Task: estimate the r2SCAN+U result for trigonal PuRb₂F₆ (P-3m1).
Answer: nearest-neighbour bond length d(Pu–F) 2.16 Å and nearest-neighbour bond length d(Rb–F) 2.86 Å

Task: estimate the r2SCAN+rVV10 result for rhombohedral RuRb₂CsCl₆ (R-3m).
Answer: nearest-neighbour bond length d(Ru–Cl) 2.37 Å, nearest-neighbour bond length d(Rb–Cl) 3.26 Å and nearest-neighbour bond length d(Cs–Cl) 3.36 Å

Task: estimate the DFT (r2SCAN) result for tetragonal Al₈FeSc₂ (P4/mmm).
Answer: nearest-neighbour bond length d(Fe–Al) 2.44 Å, Al–Al nearest-neighbor distance 2.62 Å and nearest-neighbour bond length d(Sc–Al) 2.89 Å

Q: What does r2SCAN+U+rVV10 give for Cs3VBr6 (R-3c)?
A: The nearest-neighbour bond length d(V–Br) is 2.57 Å and the nearest-neighbour bond length d(Cs–Br) is 3.57 Å.

Q: What does r2SCAN+rVV10 give for monoclinic NpTl₃Se₃ (P2₁/m)?
A: The nearest-neighbour bond length d(Np–Se) is 2.90 Å and the nearest-neighbour bond length d(Tl–Se) is 3.01 Å.

Task: estimate the DFT (r2SCAN) result for tetragonal BiAu₄Pd₃ (I4/mmm).
Answer: nearest-neighbour bond length d(Pd–Au) 2.81 Å and nearest-neighbour bond length d(Pd–Bi) 2.90 Å

Q: What does r2SCAN+rVV10 give for orthorhombic AuK₄OCl (Cmcm)?
A: The nearest-neighbour bond length d(K–O) is 2.53 Å, the nearest-neighbour bond length d(K–Cl) is 3.19 Å and the nearest-neighbour bond length d(K–Au) is 3.23 Å.

Q: What does DFT (r2SCAN) give for monoclinic Pt₂PdB₂ (Cc)?
A: The nearest-neighbour bond length d(Pt–B) is 2.13 Å and the nearest-neighbour bond length d(Pd–B) is 2.18 Å.

Q: What does DFT (r2SCAN) give for orthorhombic Pt₃Co₂Fe₃ (Immm)?
A: The nearest-neighbour bond length d(Fe–Co) is 2.50 Å, the nearest-neighbour bond length d(Co–Pt) is 2.58 Å and the nearest-neighbour bond length d(Fe–Pt) is 2.65 Å.

Q: What does DFT (r2SCAN) give for Hf5VRu4 (P4/mmm)?
A: The nearest-neighbour bond length d(Hf–Ru) is 2.79 Å and the nearest-neighbour bond length d(Hf–V) is 2.87 Å.

Q: What does DFT (r2SCAN) give for MgTl2Pb (P4/nmm)?
A: The nearest-neighbour bond length d(Mg–Pb) is 3.14 Å, the nearest-neighbour bond length d(Mg–Tl) is 3.20 Å and the Tl–Tl nearest-neighbor distance is 3.47 Å.

Q: What does r2SCAN+rVV10 give for monoclinic CuKCsCl₄ (P2₁/m)?
A: The nearest-neighbour bond length d(Cu–Cl) is 2.22 Å, the nearest-neighbour bond length d(K–Cl) is 3.09 Å and the nearest-neighbour bond length d(Cs–Cl) is 3.42 Å.